Simulation summary

Within r2SCAN meta-GGA, Ge2N5Ti2 in P-3m1, #164 (spin-orbit: if heavy) is found to have a r2SCAN electron-phonon resistivity at 300 K in the lowest-resistivity direction, including any SOC correction of 72.00 uOhm cm, a resistivity anisotropy ρ_max/ρ_min (r2SCAN, with any spin-orbit correction) of 352.82, an electrical resistivity due to phonon scattering at 77 K in the Ziman approximation, using r2SCAN with any correction for spin-orbit interaction of 9.42 uOhm cm, a phonon-limited TCR at 300 K of 0.425 % per K, a Drude momentum relaxation time of electrons at 300 K in r2SCAN, with any spin-orbit coupling correction included of 5.4 fs and an unscreened free-carrier plasma energy (r2SCAN meta-GGA, any SOC correction included) of 2.90 eV.
Li6O7PdSc2 in P-1, #2 was studied in r2SCAN+rVV10, where its theoretical band-gap energy equals 2.5 eV.
Within r2SCAN meta-GGA, Al2LaSi2 in P-3m1, #164 is found to have a V/N of 22 Å3/atom.
AlInO3 in C2/m, #12 was studied in r2SCAN meta-GGA, where its V/N equals 12 Å3/atom.
Al2Si in P63/mmc was studied in r2SCAN meta-GGA, where its total magnetic moment per atom equals 0.0 μB/atom.
O6PbRa2Ti in P63/mmc, #194 was studied in r2SCAN meta-GGA, where its theoretical band-gap energy equals 1.0 eV.
AlCNSi in R3m, #160 was studied in QSGW with the vertex, where its fundamental gap from vertex-corrected quasiparticle self-consistent GW equals 3.44 eV and its lowest direct QP bandgap (QSGW incl. vertex correction) equals 4.19 eV.
H10Mg2Zr3 in R-3m, #166 (spin-orbit: if heavy) was studied in r2SCAN meta-GGA, where its r2SCAN electron-phonon resistivity at 300 K in the lowest-resistivity direction, including any SOC correction equals 13.63 uOhm cm, its resistivity anisotropy ρ_max/ρ_min (r2SCAN, with any spin-orbit correction) equals 717.12, its electrical resistivity due to phonon scattering at 77 K in the Ziman approximation, using r2SCAN with any correction for spin-orbit interaction equals 2.68 uOhm cm, its r2SCAN phonon-limited temperature coefficient of resistivity α at 300 K with any correction for spin-orbit coupling equals 0.411 % per K, its Drude momentum relaxation time of electrons at 300 K in r2SCAN, with any spin-orbit coupling correction included equals 23.4 fs and its unscreened free-carrier plasma energy (r2SCAN meta-GGA, any SOC correction included) equals 3.20 eV.
Mg2Ni4O8Si in I4/mmm, #139 was studied in r2SCAN+U, where its bulk elastic modulus equals 183 GPa.
Within DD-r2SCANH with spin-orbit coupling, Sr9Y2O12 in P-3m1 is found to have a theoretical band-gap energy of 6.0 eV.
Within r2SCAN meta-GGA, AlB8Nb2Ti in P6/mmm, #191 is found to have a density of 5.41 g/cm^3, an energy relative to competing phases of 23 meV/atom, a cohesive energy of the solid of 6.56 eV/atom and a total DOS at the Fermi energy of 0.21 per eV per atom.
Within r2SCAN meta-GGA, O9Ti3Y2 in P212121, #19 is found to have a static ε_r of 46.
AuInSiTe4 in C2, #5 was studied in strained cells' levels (r2SCAN, without spin-orbit coupling), where its CBM deformation potential E_def equals 1.8 eV.
Within r2SCAN+rVV10, Al2KNaSb8 in Pmn21, #31 (temperature: 300) is found to have a r2SCAN Boltzmann-transport lattice thermal conductivity κ_l along the best-conducting direction at 300 K of 1.77 W m⁻¹ K⁻¹, an isotope-pure κ_ph at T = 300 K, averaged over directions (BTE, r2SCAN) of 0.89 W m⁻¹ K⁻¹, a r2SCAN BTE 4ph share of heat-carrying phonon scattering at T = 300 K of 19.3 %, a MFP below which phonons contribute 50% of κ_lat at 300 K (r²SCAN, BTE) of 10.2 nm, a lattice thermal conductivity along the a axis at 300 K from the Boltzmann transport equation with r2SCAN of 1.77 W m⁻¹ K⁻¹ and a lattice thermal cond. κ_latt ∥ b (T = 300 K, r2SCAN, Boltzmann eq.) of 0.42 W m⁻¹ K⁻¹.
stannite Ag2ZnSiSe4 in I-42m (temperature: 300) was studied in r2SCAN meta-GGA, where its phonon thermal conductivity along the c axis at 300 K from r2SCAN Boltzmann transport calculations equals 0.61 W m⁻¹ K⁻¹.
Within r2SCAN+U, AlFeGeMg3O8 in R3m, #160 is found to have a total magnetic moment per atom of 0.0 μB/atom.